Calculated properties

Re<sub>3</sub>Tb<sub>2</sub>Si<sub>5</sub> [P4/mnc] by r²SCAN (remark: 4f levels left out) → calculated energy band gap 0.00 eV
UNaO<sub>2</sub>Br<sub>2</sub> [Amm2] by r2SCAN+U → atomic volume 25.6 Å³/atom
Li3Y2ScTe6 [C2/m] by r2SCAN+rVV10 shifted to the HSE06 gap → refractive index at 589 nm normal to the ab plane 3.05, refractive index n<sub>b</sub> at 589 nm 3.40, refractive index n<sub>a</sub> at 589 nm 3.40
TlZnSm [P6<sub>3</sub>/mmc] by r²SCAN → spectral extent of optical hyperbolicity 0.00 eV, average interband ε₂ between 800 and 2500 nm 36
SnCrRbO<sub>4</sub> [Pm] by HSE06 → calculated energy band gap 4.18 eV
BaCuIrO5 [C2/c] by r2SCAN+U → O 2p orbital occupancy per atom 5.0, oxygen 2p band centre (filled states only, valence band top at zero) -3.39 eV
Zn<sub>2</sub>Y<sub>3</sub>Ca [P4/mmm] by r²SCAN → spectral extent of optical hyperbolicity 0.00 eV, average interband ε₂ between 800 and 2500 nm 34
EuFr<sub>2</sub>H<sub>4</sub> [I4/mmm] by r2SCAN+rVV10 shifted to the HSE06 gap → calculated absorption threshold measured from the band-gap energy 0.00 eV, threshold energy for direct absorption of 10 per micrometer 1.84 eV, optical absorption coefficient for vertical transitions at a wavelength of 589 nm 8.6 per μm, η<sub>max</sub> of an ideal 0.5 μm thick solar cell (direct transitions only) 26.4 %
Zn<sub>3</sub>BaFr<sub>2</sub>F<sub>12</sub> [R-3m] by r²SCAN → absolute value of the spin moment μ<sub>S</sub> at the Zn site (SOC included) 0.22 μB, net μ<sub>spin</sub> (SOC) 1.98 μB per formula unit
V<sub>2</sub>TaN [C2/m] by r²SCAN (remark: metallic, and in good metals electrons carry most of the heat) → κ<sub>el</sub> at room temperature from the Wiedemann–Franz relation 31 W/(m K), Pugh's ratio B/G 2.10, speed of longitudinal sound waves 6.41 km/s, v<sub>t</sub> 3.46 km/s, Debye sound velocity v<sub>D</sub> 3.86 km/s, Debye temperature θ<sub>D</sub> 498 K, κ<sub>ph</sub>,min 1.4 W/(m K)
V<sub>2</sub>BaSiO<sub>8</sub> [C2/m] by r²SCAN → calculated direct gap E<sub>g</sub>^dir 3.44 eV
ScLiTeS<sub>4</sub> [Imma] by r²SCAN → magnitude of e²qQ/h at the Sc site 5.52 MHz, highest pure quadrupole resonance frequency of scandium 1.18 MHz, tellurium electric field gradient (V<sub>zz</sub>) -5.64 ×10²¹ V/m², (V<sub>xx</sub> − V<sub>yy</sub>)/V<sub>zz</sub> at the Te site 0.39
Cu<sub>5</sub>Rb<sub>3</sub>O<sub>4</sub> [P2<sub>1</sub>/c] by r²SCAN → convex hull distance ΔE<sub>hull</sub> 0.0 meV per atom, cohesive energy 3.69 eV per atom, volumetric mass density 4.25 g cm⁻³
InNb<sub>3</sub>C [Cmcm] by r²SCAN → formation energy -0.36 eV per atom
AgHg(CO3)2 [C2/c] by r²SCAN → absolute value of the spin moment μ<sub>S</sub> at the Ag site (SOC included) 0.32 μB
Eu<sub>2</sub>ClF<sub>3</sub> [P-4m2] by r²SCAN → site-resolved magnetic moment (Eu) 6.79 μB
Al<sub>2</sub>IrRh [Fm-3m] by r²SCAN → volume-normalised absorption cross-section of a small spherical particle in water over 400–700 nm 17 μm²/μm³, volume-normalised absorption cross-section of a small spherical particle in water over 700–1350 nm 6.6 μm²/μm³
La2GeSb [Cmcm] by r2SCAN+rVV10 → mean La Bader volume 25.0 Å^3, mean Ge Bader volume 32.1 Å^3, mean Sb Bader volume 42.5 Å^3
Ir<sub>3</sub>Ni<sub>13</sub> [Amm2] by r²SCAN → plasma frequency 3.83 eV, RMS Fermi velocity 2.36 ×10⁵ m/s, electrical resistivity times electron MFP 9.55 ×10⁻¹⁶ Ω m², ω<sub>p</sub>,min 3.55 eV, max. plasma freq. 4.13 eV, resistivity × MFP along the best axis 8.51 ×10⁻¹⁶ Ω m²
Sn<sub>2</sub>Ga<sub>2</sub>In [P4/mbm] by r²SCAN → average Bader charge of In 0.16 e, average Bader charge of Ga 0.00 e, average Bader charge of Sn -0.08 e
GaZr<sub>4</sub>Ge<sub>3</sub> [Pm] by r²SCAN → unscreened Drude plasma frequency ħω_p 3.08 eV, lowest unscreened intraband plasma energy over electric-field directions 2.43 eV, lowest bulk plasmon energy 17.23 eV, α<sub>s</sub> (opaque sample) 48 %, light transmittance τ<sub>v</sub> of a 10 nm layer 27 %, spectral extent of optical hyperbolicity 0.00 eV
T-TaYO<sub>4</sub> by r²SCAN → cohesive energy including spin-orbit coupling 7.37 eV per atom
LaNiGa2 [R-3m] by r²SCAN → magnitude of e²qQ/h at the Ga site 11.0 MHz, highest pure quadrupole resonance frequency of gallium 5.49 MHz
Ho11In6Si4 [I4/mmm] by r²SCAN → Ho 5d PDOS at E<sub>F</sub> (states/eV/Ho atom) 0.52, In 5s PDOS at E<sub>F</sub> (states/eV/In atom) 0.024, In 5p PDOS at E<sub>F</sub> (states/eV/In atom) 0.42, Si 3p PDOS at E<sub>F</sub> (states/eV/Si atom) 0.14
ScAgRbBr<sub>5</sub> [C2/c] by r2SCAN+rVV10 → m*<sub>DOS</sub> (electrons) 1.4 mₑ, effective DOS N<sub>c</sub> (T = 300 K) 4.3e+19 per cm³, E<sub>CB2</sub> − E<sub>CB1</sub> 0.18 eV, hole mass 1.8 mₑ, density of states effective mass of holes 1.6 mₑ, effective density of states at the valence band edge at room temperature 5.3e+19 per cm³
Ru<sub>4</sub>SrP<sub>3</sub> [P4/mmm] by r²SCAN → strontium electric field gradient (V<sub>zz</sub>) -5.01 ×10²¹ V/m², (V<sub>xx</sub> − V<sub>yy</sub>)/V<sub>zz</sub> at the Sr site 0.00, magnitude of e²qQ/h at the Sr site 36.9 MHz, highest pure quadrupole resonance frequency of strontium 6.15 MHz, ruthenium electric field gradient (V<sub>zz</sub>) 4.04 ×10²¹ V/m², (V<sub>xx</sub> − V<sub>yy</sub>)/V<sub>zz</sub> at the Ru site 0.17
Fe<sub>4</sub>Cu<sub>3</sub>GdO<sub>12</sub> [Im-3] by r2SCAN+U → net magnetization 0.00 μ_B/atom
Bi<sub>2</sub>Pd<sub>7</sub>Ca [I4/mmm] by r²SCAN → density of states at the Fermi energy 0.23 per eV per atom
Pb<sub>2</sub>AgLiF<sub>6</sub> [R-3] by HSE06 → calculated energy band gap 5.01 eV
Sn<sub>4</sub>PdY<sub>2</sub> [Amm2] by r²SCAN → intensity reflection coefficient at 450 nm 51 %, intensity reflection coefficient at 550 nm 56 %, intensity reflection coefficient at 633 nm 55 %, intensity reflection coefficient at 650 nm 56 %
Sc<sub>6</sub>As<sub>2</sub>P<sub>3</sub>Te [C2/m] by r²SCAN → average Bader charge of Sc 1.68 e, average Bader charge of As -1.69 e, average Bader charge of P -1.81 e, average Bader charge of Te -1.26 e
TiMnSr<sub>4</sub>O<sub>8</sub> [Cmmm] by r2SCAN+U → Pugh's ratio B/G 1.65, speed of longitudinal sound waves 6.93 km/s, v<sub>t</sub> 4.01 km/s, Debye sound velocity v<sub>D</sub> 4.45 km/s, Debye temperature θ<sub>D</sub> 561 K, κ<sub>ph</sub>,min 1.5 W/(m K)